Simulation summary

With r²SCAN+rVV10, we obtain for Pnma ZrPtGe(100) on F-43m ZnSe(100) a shortest nearest-neighbor distance across the interface of 2.77 Å and an interface dipole of -0.32 eV.